- a 2-atom Co cluster on Ru(0001), with a quarter layer of O in hcp hollows (2×2), lowest form found, unreacted with the surface: r²SCAN+rVV10 (remark: this method missed its lab check; rests on an intact structure that is metastable against reacting with the surface; the slab's magnetism may be an artefact; the reference is hcp Co, though this method puts fcc lower) energy per atom relative to the bulk metal 1.15 eV